wurtzite GaN [No. 186], defect pair of a Li dopant on a Ga site and a Ge dopant on a Ga site, charge +1, spin 1, about C1 symmetry, nucleus: N with 3 Ga at 1.95 to 1.96 Å and 1 Li at 2.22 Å, 3.54 Å from the atom with the most spin by r²SCAN on HSE06 geometries → ¹⁴N NQCC 3.31 MHz, spin density integrated over the atom's Voronoi cell 0.650 electrons
AlH(N(CH3)3) adsorbed on Al-terminated NiAl(100) by rev-vdW-DF2 (remark: this method missed its lab check) → formation energy referenced to solid Al and gas-phase CH4, NH3 and H2 0.74 eV
O_i in the SiO2/Si(001) interface region under +1.5% biaxial strain, interface 2, 5.1 Å into a-SiO2, charge 0: bonded to 1 O + 1 Si, charge -2: bonded to 2 Si by HSE06 (remark: one site in one model; the defect moves or rebonds away from this site; not converged with the cell's size; its depth differs with its charge; this method missed its lab check) → thermodynamic transition level ε(-1/-2) relative to the Si valence band maximum 0.81 eV, E_CBM(Si) − ε(-1/-2) 0.06 eV, ε(-1/-2) − E_VBM, a-SiO2 4.76 eV, trap level (-1/-2) below EC of a-SiO2 2.72 eV
reaction Ni(EtCp)2(g) + 2/3 Si3H8(g) → NiSi2(s) + EtCpH(g) + cyclo[C(CHCH3)CHCHCHCH](g) + 8/3 H2(g), EtCpH: 1-ethylcyclopentadiene by ωB97M-V with measured sublimation enthalpies and rev-vdW-DF2's formation energy of the solid (remark: this method missed its lab check) → enthalpy change of the reaction at 298 K -1.17 eV
amorphous Ga-Zn oxide (Ga:Zn = 1:1), O atom (bonded to 2 Ga and 1 Zn; 2.82 Å from the defect) at an O vacancy holding one H (charge +1; as H on metal; the missing O was bonded to 1 Ga and 3 Zn; nearest metals Zn at 2.0 Å, Zn at 2.0 Å, Ga at 2.1 Å, Zn at 2.1 Å and Ga at 3.2 Å) by r2SCAN (remark: such values missed their lab check; a learned potential made the glass) → electric quadrupole coupling constant C_Q of the O-17 nucleus 5.46 MHz, electric-field-gradient (EFG) asymmetry η 0.60
gas-phase reaction MoCp2 + Si(OH)2(OSiH3)2 → MoH(OSi(OH)(OSiH3)2)Cp2, second reactant: a molecular model of a geminal silanol; surface modeled: silica by transition-state theory with Eckart tunneling on ωB97M-V//ωB97X-D3(BJ) (remark: not checked against measurements; needs a change of spin, so may be far slower; another path, which needs no crossing of spins, may set the rate) → log10 of the per-collision reaction probability for the singlet pathway at 100 °C in the high-pressure limit -11.8, log10 of the per-collision reaction probability for the singlet pathway at 200 °C in the high-pressure limit -11.1, log10 of the per-collision reaction probability for the singlet pathway at 300 °C in the high-pressure limit -10.6, log10 of the per-collision reaction probability for the singlet pathway at 400 °C in the high-pressure limit -10.2
elementary step SiHCl3* → SiHCl2* + Cl* on the Si termination of tetragonal WSi2(112) at 6.4 nm⁻² Br precoverage, lateral cell area: 1.24 nm² by rev-vdW-DF2 (remark: not checked against measurements; the surface itself rearranges; the layer rearranges into a higher form than its reference, and a lower one may exist; the layer has a lower arrangement that the search missed) → surface reaction energy ΔE, each adsorbate in its own cell 0.35 eV
wurtzite ZnO, defect pair of an In dopant on a Zn site and a Cu dopant on a Zn site, defect charge +1, electron spin 1/2, point symmetry ~C1 by PBEsol on HSE06 geometries → total spin-up minus spin-down population of the Cu atoms 0.58 electrons, total spin-up minus spin-down population of the In atoms 0.00 electrons, total spin-up minus spin-down population of the O atoms 0.38 electrons, total spin-up minus spin-down population of the Zn atoms 0.04 electrons
amorphous ternary oxide containing indium and gallium in a mole ratio of 1 to 2, Ga atom (bonded to 4 O; 3.67 Å from the defect) at an O vacancy (charge +2; the missing O was bonded to 1 In and 2 Ga; nearest metals In at 2.1 Å, Ga at 2.2 Å, Ga at 2.4 Å, Ga at 3.0 Å and Ga at 3.7 Å) by r2SCAN (remark: such values missed their lab check; a learned potential made the glass; includes a lasting rearrangement of the glass) → C_Q(⁷¹Ga) -13.1 MHz, electric-field-gradient (EFG) asymmetry η 0.63
Ir substituting for one Mo atom at a depth of 0.6 Å in Si-terminated Mo3Si(110) by BEEF-vdW on rescaled rev-vdW-DF2 geometries (remark: the same calculation in rev-vdW-DF2 missed its lab check on pure metals) → Ir_Mo defect formation energy with chemical potentials from solid Ir and solid Mo -0.10 eV, E_segr from a like site at 4.1 Å depth to this site (negative if exothermic) -0.80 eV
HCOOH* → HCO* + OH* on CO-precovered Mo(321) (9.0 CO/nm²), lateral cell area: 1.11 nm² by harmonic transition-state theory on rev-vdW-DF2 (remark: this method missed its lab check on clean surfaces' barriers; the layer has a lower arrangement that the search missed; the barrier may be too high, as the path starts above the reactants' lowest state; the layer rearranges into a higher form than its reference, and a lower one may exist; the search may have missed a lower arrangement of the layer; any barrier to entering the layer is left out) → log₁₀ of the reaction probability per gas-surface collision at 300 °C, without blocking by the layer 0.0
amorphous Si3N4 with 4.3 NH2 and 4.3 NH per nm², etch step (*N)2(*NH)Si(OH) + H2O(g) + H2O(g) → (*N)2Si(OH)2···*NH2 + H2O(g) (H2O adding across the Si-N back bond (to *NH), with a second H2O as the proton's relay), at the Si that starts bonded to O at 1.64, N at 1.71, N at 1.79 and N at 1.86 Å, 1.16 nm² cell by r²SCAN+rVV10 (remark: not checked against measurements; one patch of a glass that a learned potential made; one site of one small amorphous model; the surface is metastable, as it has a lower form) → total adsorption energy of the two co-adsorbed reactants (negative for exothermic adsorption) -1.42 eV
gaseous SnMe(NH2), name: amido(methyl)tin by binary-encounter-Bethe (BEB) theory on G0W0 levels//ωB97X-D3(BJ) (remark: not checked against measurements) → total electron-impact ionization cross section Q_ion(70 eV) 10.9 Å², total electron-impact ionization cross section Q_ion(100 eV) 10.2 Å², total electron-impact ionization cross section Q_ion(200 eV) 7.73 Å², total electron-impact ionization cross section Q_ion(500 eV) 4.37 Å², total electron-impact ionization cross section Q_ion(1000 eV) 2.61 Å²
HfZrO4 [No. 7], Ti dopant on a Hf site, spin-polarized, total moment 1 μB at charge state -1 and 2 μB at charge state -2 by HSE06 (remark: the host also self-traps holes; such values missed their lab check) → emission FWHM at 0 K for hole capture in charge state -2 0.57 eV
polar orthorhombic (Pca21) Hf0.5Zr0.5O2 with Y on 12.5% of the cation sites and F on 6.25% of the anion sites, stress-free, one quasi-random Hf14Zr14Y4O60F4 cell by PBEsol (remark: not checked against measurements) → bulk modulus (Voigt–Reuss–Hill average) 202 GPa, shear modulus (Voigt–Reuss–Hill average) 98 GPa
In–O bond cleavage in In(OH)2(H2O)-OIn(OH)2(H2O) (a cluster model of In2O3) by HCl in aqueous solution, 3 additional explicit water molecules, 1 M preassociated etchant, incoming ligand binds to the metal first by r²SCAN-D4/SMD//B3LYP-D4 (remark: this method missed its lab check; includes the metal's uptake of water; the metal may hold too few waters; forms with a further bridge, which can be much lower, were left out) → G_rel of the reactant complex (RC) at 25 °C, with the infinitely separated reactants set to zero -109.3 kJ mol⁻¹, G_rel of the 1st TS (forming In–Cl bond, 25 °C, zero at separated reactants) -89.3 kJ mol⁻¹, relative Gibbs energy ΔG of the intermediate (bond uncleaved, incoming non-water group bound to the metal, 25 °C, separated reactants as zero) -125.0 kJ mol⁻¹, Gibbs energy of the In–O cleavage transition state (TS2) at 25 °C measured from the reactants at infinite separation -95.6 kJ mol⁻¹, free energy of the product complex with respect to the isolated reactants at 25 °C -98.5 kJ mol⁻¹